Computed values

ZrO2 (polar orthorhombic, No. 29) doped with Y and V on 6.25% and 6.25% of the cation sites respectively, zero stress, one Zr28Y2V2O64 special quasirandom structure (SQS) by HSE06 (remark: the polar phase is strongly distorted; linear only in small fields) → mean strain-clamped static permittivity, electronic plus ionic 42.4, static relative permittivity εr along the long axis a at constant strain 22.2, static relative permittivity εr along the b axis at constant strain 37.1, clamped static relative permittivity along the polar axis c 67.9
Tm-doped, O-deficient tetragonal Hf0.5Zr0.5O2 (P42/nmc) with Tm on 6.25% of cation sites and compensating vacancies on 1.56% of O sites, zero stress, one Hf15Zr15Tm2O63 special quasirandom structure (SQS) by r2SCAN+rVV10 (remark: this method missed its lab check) → mean strain-clamped static permittivity, electronic plus ionic 46.4, lowest eigenvalue of the clamped static dielectric tensor 20.3, intermediate principal value of the clamped static dielectric tensor 54.1, maximum principal value of the clamped static dielectric tensor (constant strain) 64.9
gallium- and antimony-doped TiO2 anatase (1 Ga and 1 Sb in place of titanium in 16 formula units), lowest-energy arrangement found, stress-free relaxation, space group Pm, anatase axes a ≤ b, mechanically clamped single domain at 0 K by LDA (remark: the same calculation in r2SCAN+rVV10 missed its lab check) → average static dielectric constant 38.4, zero-frequency relative permittivity along a 45.8, static dielectric constant along b 45.5, static dielectric constant along c 23.8
polar orthorhombic (Pca21) HfO2 with Y on 12.5% of the cation sites and compensating vacancies on 3.12% of the O sites, (001) film, +2% epitaxial strain, one Hf28Y4O62 SQS supercell by PBEsol (remark: not checked against measurements) → mean strain-clamped static permittivity, electronic plus ionic 25.2, εzz^S (static, z along the film normal) 27.0, one third of the trace of the optical dielectric tensor 4.96, static relative permittivity εr along the long axis a at constant strain 21.4, static relative permittivity εr along the b axis at constant strain 27.2, clamped static relative permittivity along the polar axis c 27.0